DFT results

Compound & Space group & Functional & Formation energy [eV/atom] \\
\hline
Bi1 Br6 Cd1 Rb1 & P312 & TM & -1.2 \\